DFT results

ordered YIn₀.₅Al₀.₅ (#38) by r2SCAN => reflectance (450 nm) 37 %, reflectance (550 nm) 45 %, reflectance (633 nm) 48 %, reflectance (650 nm) 49 %
FeZr (#221) by r2SCAN => elastic constant (C11) 248 GPa, elastic constant (C12) 59.5 GPa, elastic constant (C44) 39.1 GPa